Simulation summary

r2SCAN ΔSCF on r2SCAN+rVV10 geometries predicts that a surface O atom (bonded to 3 Al, and to Nb of the adsorbate; 0.1 Å below the adsorbate-free surface's top heavy atom; O-Al 1.82 to 1.99 Å, O-adsorbate Nb 2.17 Å) beside reacted NbCl5 (split into Cl4Nb (on Al and O) and Cl (on Al)) on bare α-Al2O3(0001) (coverage 0.73 per nm²) (remark: its lab check passed, but had no case like this; other products may be lower) has a core-level O 1s binding energy (from the vacuum level of the adsorbate-free surface, calibrated to one measured line) of 536.40 eV, a core-level O 1s binding-energy shift (relative to the substrate's own line) of 1.07 eV, an initial-state part of the O 1s shift (relative to the substrate's own line) of 1.47 eV and a final-state (screening) part of the O 1s shift (relative to the substrate's own line) of -0.40 eV.
PBEsol ΔSCF on r2SCAN+rVV10 geometries gives a surface O atom (bonded to H and Si, and to Al of the adsorbate; 3.4 Å below the adsorbate-free surface's top heavy atom) beside intact adsorbed AlEt3 on (101) surface of α-cristobalite SiO$_2$ bearing 2.4 trimethylsiloxy and 2.4 OH groups per square nanometer (surface coverage 0.61 nm⁻²) (remark: its lab check passed, but had no case like this; one of several forms of this termination) a core-level O 1s binding energy (from the vacuum level of the adsorbate-free surface, calibrated to one measured line) of 538.70 eV and a core-level O 1s binding-energy shift (relative to the substrate's own line) of 1.48 eV.
PBEsol ΔSCF on r2SCAN+rVV10 geometries predicts that an O atom (bonded to O and 2 Hf of the surface) of adsorbed atomic O on a-HfO$_2$ with OH coverage of 6.7 nm⁻² (surface coverage 0.84 nm⁻²) (remark: its lab check passed, but had no case like this; one small patch, and a learned potential made the glass; a bond of the surface opens; less sure, as electrons probably drifted into a level that the hole pulls down) has a core-level O 1s binding energy (from the vacuum level of the adsorbate-free surface, calibrated to one measured line) of 536.54 eV and a core-level O 1s binding-energy shift (relative to the substrate's own line) of 2.03 eV.